First-principles data

WCu (Pm-3m) by PBE => volume 14 Å³ per atom